DFT results

Crystal  Space group  Case  Functional  Remark  Result
Si2H6 adsorbed on Si-terminated NbSi2(10-12) precovered with 9.1 Cl per nm²  -  lateral cell area: 1.53 nm²  r²SCAN+rVV10//rev-vdW-DF2  the same calculation in rev-vdW-DF2 missed its lab check on clean surfaces; the surface itself rearranges; the layer rearranges into a lower form than its reference; an adsorbed state may be short-lived; it may split as it lands; the layer has a lower arrangement that the search missed; the search may have missed a lower arrangement of the layer; may include a further rebuilding of the surface; it binds differently on the clean surface  change in E_ads with respect to the pristine surface (positive = less strongly bound) 0.69 eV
reaction MoCp2Cl2(g) + 2 CH3CH2OH(g) → Mo(s) + 2 CpH(g) + 2 CH3CHO(g) + 2 HCl(g)  -  -  RPBE//rev-vdW-DF2  this method missed its lab check, putting depositions too far uphill  reaction energy (electronic) 1.99 eV; reaction Gibbs energy at 200 °C with all gaseous species at partial pressures of 1 bar -0.81 eV; reaction Gibbs energy at 300 °C with all gaseous species at partial pressures of 1 bar -1.29 eV; reaction Gibbs energy at 400 °C with all gaseous species at partial pressures of 1 bar -1.77 eV
Ga2O3 in the amorphous state  -  O atom (bonded to 3 Ga; 2.84 Å from the defect) at an O vacancy (charge 0; the missing O was bonded to 3 Ga; nearest metals Ga at 1.4 Å, Ga at 1.7 Å, Ga at 2.3 Å, Ga at 3.0 Å and Ga at 3.6 Å)  HSE06 on r²SCAN geometries  such values missed their lab check; a learned potential made the glass  ¹⁷O QCC (C_Q) 5.14 MHz
α-quartz silica  P3221, trigonal  copper-zirconium pair (Cu_{i}–Zr_{Si}), charge +2, spin 1/2, about C1 symmetry, nucleus: O with 2 Si at 1.64 to 1.66 Å and 1 Cu at 2.28 Å, 2.28 Å from the atom with the most spin  PBEsol on HSE06 geometries  -  a_iso(¹⁷O) -16.2 MHz; ¹⁷O dipolar hyperfine coupling T (A∥ = a_iso + 2T) -7.51 MHz; ¹⁷O quadrupolar coupling constant CQ -4.32 MHz; Voronoi spin population of the atom 0.042 electrons
prereaction complex for the ligand exchange MoH(O)2Cl(g) + BH3(g) → MoH2(O)2(g) + BH2Cl(g)  -  singlet state  ωB97X-D3(BJ)  -  S − ΣS(free reactants) at 298 K, 1 bar -151.2 J/(mol K); Mo–B distance for the extra bond between the two reactants 2.40 Å; order of the additional molybdenum-boron bond between the two reacting species from Mayer analysis 0.26; O–B distance for the extra bond between the two reactants 1.43 Å; order of the additional oxygen-boron bond between the two reacting species from Mayer analysis 0.95; Hirshfeld charge of the first reactant fragment 0.07 e
aluminum nitride (AlN)  P63mc, hexagonal  Se_N at an (a+c)-type threading mixed dislocation, b = (1/3)⟨11-23⟩, u = [0001], gliding on (1-100), lowest-energy core of those found, linear defect density 1/(10.0 Å)  r2SCAN  -  shortest bond length of Se at the dislocation core in the 0 charge state 2.38 Å; Löwdin charge on Se at the dislocation core in charge state 0 -0.17 e; Hirshfeld magnetic moment of Se at the dislocation core in charge state 0 0.01 Bohr magnetons; distance from the dislocation core center to the most stable site, q = 0 3.7 Å; percentage excess in Voronoi volume, in the pristine core, at its preferred site in charge state 0 17.2 %
rutile SnO2  P42/mnm  Os on Sn's site, net spin 0 μB at charge +2 and 1 μB at charge +1, in a metastable form at charge +1  r2SCAN  this method missed its lab check  (2+/+) charge transition level above the VBM 0.52 eV; (2+/+) charge transition level below the CBM 1.25 eV
monoclinic (P21/c) HfO2 with Si on 3.12% of the cation sites and Ce on 3.12% of the cation sites  -  stress-free, one quasi-random Hf30SiCeO64 cell  r²SCAN+rVV10  -  density (ρ) 9.857 g/cm3; effective infrared-active mode frequency 342 cm⁻¹
MgO  Fm-3m  B on Mg's site next to Ti on Mg's site, charge -1, spin 1, about Cs symmetry, nucleus: O with 1 B at 1.35 Å, 4 Mg at 2.02 to 2.26 Å and 1 Ti at 2.28 Å, 2.28 Å from the atom with the most spin  r²SCAN on HSE06 geometries  -  ¹⁷O quadrupolar coupling constant CQ 0.77 MHz; Voronoi spin population of the atom 0.063 electrons
one adsorbed indium atom at a step with a triangular microfacet (B type) on the (111) surface of copper  -  -  transition-state theory on r²SCAN+rVV10  this method missed its lab check on barriers; the prefactor is assumed, and may be tenfold off  push-out rate per path for descending the step at 25 °C 2.4e+08 s⁻¹; push-out rate per path for descending the step at 100 °C 1.3e+09 s⁻¹; push-out rate per path for descending the step at 250 °C 8.3e+09 s⁻¹; push-out rate per path for descending the step at 400 °C 2.4e+10 s⁻¹
gaseous SiH2(PH3)  -  name: dihydrido(phosphine)silicon  B2GP-PLYP-D3(BJ)//ωB97X-D3(BJ)  not checked against measurements  adiabatic EA with the anion optimized to a complex of weakly interacting fragments 0.14 eV; vertical detachment energy of the anion (weakly bound fragments) 1.11 eV
isolated Ag adatom on Pt(100)  -  -  r²SCAN+rVV10  -  nearest-neighbour distance to Pt at the preferred adsorption site 2.73 Å; adatom z coordinate at its ground-state site, with the clean surface's topmost atom at z = 0 1.85 Å; Bader charge in the ground-state adsorption site 0.28 e; absolute Hirshfeld spin moment of the adatom at its most stable site 0.00 Bohr magnetons
interstitial O near the Si(001)/HfO2 interface  -  0.7 Å into the Si from interface 1, the upper (001) face of Si against HfO2, bonded to 2 Hf + 1 Si at charge 0, bonded to 3 Hf at charge -2  HSE06  one site in one model; one charge is only metastable; includes a wider rearrangement of the stack; the defect moves or rebonds away from this site; not converged with the cell's size; its depth differs with its charge; this method missed its lab check  ε(0/-2) − E_VBM, Si 1.56 eV; trap depth below the Si conduction band, 0/-2 transition -0.43 eV; thermodynamic charge-state transition energy (0/-2) measured from the valence band top of amorphous HfO2 3.77 eV; (0/-2) charge transition level below the CBM of amorphous HfO2 1.78 eV
aqueous species Fe(C6H4O2)(OH)(H2O)2⁻  -  distorted trigonal bipyramidal, quintet, ligand bound by 2 phenolic O; ligand, in any protonation state: catecholate  ωB97M-V/SMD//B3LYP-D4 with no outer waters  -  lowest Wiberg bond order from Fe to the ligand's phenolic O 0.21; highest Wiberg bond order from Fe to the ligand's phenolic O 0.27; Fe–hydroxido Wiberg BO 0.36; lowest Fe–OH2 Wiberg bond index 0.11; largest Wiberg index between iron and any aqua ligand 0.14
SiH3N(CH3)2* → SiH2N(CH3)2* + H* on the Si-terminated NiSi2(111) surface with 5.2 CH2CHCH2/nm² preadsorbed  -  lateral cell area: 1.15 nm²  optB88-vdW//rev-vdW-DF2  the same calculation in rev-vdW-DF2 missed its lab check on clean surfaces' barriers; the layer has a lower arrangement that the search missed; the surface itself rearranges; the search may have missed a lower arrangement of the layer; the barrier may be too low, as DFT didn't follow the whole path  energy of the activated complex relative to the reactant in the gas phase 1.40 eV
adsorbate-free θ-phase TaN(0001) with Ta as the top layer  -  ordered monolayer of the thiol C8H18S (R-SH → RS* + ½ H2, R = octyl), molecules packed at 4.48 per nm², 1 to a cell  rev-vdW-DF2  not checked against measurements  work function of the bare surface 5.31 eV
clean Rh(111)  -  ordered monolayer of the phosphonic acid C7H9O3P (R-PO(OH)2 → RPO3H* + ½ H2, R = benzyl), molecules packed at 4.02 per nm², 2 to a cell  optB88-vdW on rev-vdW-DF2 geometries  not checked against measurements  average reaction energy per adsorbate (uncoated surface and gas as reference, negative = favourable) -2.09 eV
OH-terminated a-HfO2, 6.7 OH/nm²  -  etch step *Hf + *OH + HF(g) + NH3(g) → *Hf-F + H2O(g) + NH3(g) (HF turning OH into H2O, with NH3 as the proton's relay), A = 1.19 nm² per surface cell  r²SCAN+rVV10  not checked against measurements; a higher saddle may lie on the way; one patch of a glass that a learned potential made; the saddle covers only a later part of the step  activation energy from the initial state 0.04 eV; transition-state energy relative to the separated reactants -1.63 eV
bare a-Al2O3  -  surface Al atom (bonded to 4 O; 2.4 Å below the adsorbate-free surface's top heavy atom) beside intact adsorbed BCl3, at a coverage of 0.90/nm²  r²SCAN+rVV10  one small patch, and a learned potential made the glass; at best metastable, as a reacted form is lower; a bond of the surface opens  smallest bond length d(Al–O) 1.74 Å; largest bonded Al–O distance 1.79 Å
O vacancy near the interface of Hf0.5Zr0.5O2/SiO2 on Si(001)  -  2.1 Å into the amorphous SiO2 from interface 2, the first interface of SiO2 with Hf0.5Zr0.5O2, at a site bonded to 2 Si  TASK  one site in one model; one charge is only metastable; includes a wider rearrangement of the stack; not converged with the cell's size; the same calculation in HSE06 missed its lab check  ε(+2/+1) − E_VBM, Si -0.03 eV; ε(+1/0) − E_VBM, Si -0.54 eV
ruthenium cluster (n = 2) on a bare monoclinic-phase WO3(001) substrate  -  adsorbed without reacting with the surface  r²SCAN+rVV10  this method missed its lab check; an atom lies within the surface; may include a change of the surface itself  flat-lying to heaped or upright conversion energy 0.74 eV
bare monoclinic ZrO2(-111)  -  recoil ejection of O from the surface, kick 25° from the outward normal at a random open azimuth to the O atom, which has 2 O-Zr bonds to the surface and is outermost, 1.33 nm² cell at 0 K  r²SCAN molecular dynamics  not checked against measurements; a weaker kick sends it skimming sideways, and might free it in the end; from the kinematics of one elastic head-on hit from behind, so not a sputtering threshold  kinematic minimum of the He ion energy for producing the threshold recoil 20.2 eV; kinematic minimum of the Ne ion energy for producing the threshold recoil 13.1 eV; kinematic minimum of the Ar ion energy for producing the threshold recoil 15.9 eV; kinematic minimum of the Kr ion energy for producing the threshold recoil 24.1 eV; kinematic minimum of the Xe ion energy for producing the threshold recoil 33.5 eV; minimum electron kinetic energy needed to reach the recoil threshold 87.1 keV
dissociation of adsorbed Ni(CH2CHCH2)2 into adsorbed Ni(CH2CHCH2)(CH2CCH2) and an adsorbed H atom on Ni-terminated δ-Ni2Si(100) (axes b < a < c)  -  -  optB88-vdW//rev-vdW-DF2  the same calculation in rev-vdW-DF2 missed its lab check  forward activation barrier from the adsorbed reactant 1.05 eV
lone strontium atom on a free-standing one-layer 1H-NbS2 membrane with one vacant S column (two S atoms missing)  -  -  r²SCAN+rVV10 on rev-vdW-DF2 geometries  not checked against measurements; a trap on the path costs more to leave; noisy, as this method makes the sheet falsely magnetic  through-sheet diffusion barrier from where the atom lands 3.69 eV